Simulation summary

B1 lead sulfide(001), 9.0 Å thick by HSEsol -> electron affinity 3.4 eV; vs expt.: PbS (Fm-3m): electron affinity 4.6 eV (300 K)
CsCl-type cesium auride(110), 12.4 Å thick by PBEsol -> electron affinity 2.4 eV; vs expt.: CsAu (Pm-3m): electron affinity 1.4 eV
tetragonal silicon disulfide(110) [No. 122], 9.5 Å thick by MS2 -> electron affinity 4.1 eV
Cs2Se3 [Cmc21], (100) surface, 4.1 Å film by PBE -> electron affinity 3.0 eV
wolframite-type indium niobate(001), 5.1 Å thick by LDA -> electron affinity 4.6 eV
TlI, (110) film, about 15 Å thick by LDA -> electron affinity 4.1 eV
tin monoxide (SnO) [No. 31], 2D sheet, 3-layer slab by optB88-vdW -> electron affinity 3.2 eV; vs expt.: SnO (P4/nmm): electron affinity 3.8 eV (printed film about 4 nm thick, UPS)
MgCdSTe(11-20) [No. 160], 8.6 Å thick by RPBE+D3 -> electron affinity 3.7 eV
germanium dioxide (GeO2) [No. 96], (001) face, 5.5 Å thick by HSE06@PBE -> electron affinity 5.8 eV
3C-aluminum nitride(110), 9.3 Å thick by HSE06@PBE -> electron affinity 2.7 eV; vs expt.: AlN (wurtzite, P63mc): electron affinity 1.9 eV (298 K)
wurtzite mercury sulfide(11-20), 6.2 Å thick by PBEsol (remark: doubtful: the cells may differ in a second way, such as a distortion that only some of them made, so their differences needn't come from the stated change) -> electron affinity 3.7 eV
In2AlP2As(11-20) [No. 156], 6.2 Å thick by PBE -> electron affinity 4.6 eV
PdSeS(100) [No. 29], 8.5 Å thick by HSE03 (remark: doubtful: the step to a band edge, which was taken from another method's bands, may not hold here) -> electron affinity 5.3 eV
Mo2Te3S [No. 8], 2D sheet, 2-layer slab by LDA (remark: doubtful) -> electron affinity 3.9 eV
ZnS [P42/mnm], (001) surface, 11.4 Å film by PBE+D3(BJ) -> electron affinity 3.6 eV; vs expt.: ZnS (cubic, F-43m): electron affinity 3.9 eV (298 K)
aluminum arsenide (AlAs), (110) face, 10.1 Å thick by HSEsol -> electron affinity 4.4 eV; vs expt.: AlAs (zincblende, F-43m): electron affinity 3.5 eV (298 K)
TlGaSSe, 2D sheet by rVV10 (remark: doubtful) -> electron affinity 5.1 eV
Mg4SiGe(11-20) [No. 166], 4.5 Å thick by PBEsol -> electron affinity 3.4 eV
AlGa5As6(010) [No. 8], 18.3 Å thick by PBE -> electron affinity 4.1 eV
Ga6AsP2Sb3 [P31m], (10-10) surface, 12.5 Å film by PBE -> electron affinity 4.1 eV
stishovite (silica) [No. 136], (001) face, 6.7 Å thick by revPBE -> electron affinity 4.2 eV; vs expt.: SiO2 (phase not stated): electron affinity 0.9 eV
scandium aluminate perovskite(001) [No. 62], 5.0 Å thick by PBE -> electron affinity 2.8 eV
Ga2SeS [Pmn21], (100) surface, 9.3 Å film by PBEsol -> electron affinity 4.0 eV
SnGe3 [R3m], (11-20) surface, 6.4 Å film, hydrogen-capped by PBE -> electron affinity 3.8 eV
hafnium carbide (HfC) [No. 186], (10-10) face, 9.8 Å thick by PBE -> electron affinity 3.4 eV
1T-PtSSe, 2D sheet, 1 layer thick by LDA (remark: doubtful) -> electron affinity 5.1 eV
LuY2Ni3Sb3(11-20) [No. 156], 4.5 Å thick by PBE -> electron affinity 3.2 eV
In2PBr [Pmn21], sheet, 2 layers by HSE06@PBE -> electron affinity 5.2 eV
3R-MoS2 [R3m], sheet, 1 layer by HSE06 -> electron affinity 4.0 eV; vs expt.: MoS2 (P63/mmc): electron affinity 4 eV
WMoS3Te, sheet by TPSS (remark: doubtful) -> electron affinity 4.4 eV
Al4P3N, 2D sheet by LDA -> electron affinity 4.2 eV
Mg2ZnO3(100) [No. 12], 6.4 Å thick by HSE06@PBE -> electron affinity 2.6 eV